{"formula": "Ge at the (11-21)[1-100] symmetric tilt grain boundary in hcp Ru", "case": "substituting on the most compressed Ru site, one solute atom per 0.84 nm²", "xc": "r2SCAN", "remark": "this method missed its lab check", "energy change on moving the solute from a substitutional site in bulk Ru to the segregation site [eV]": -0.15}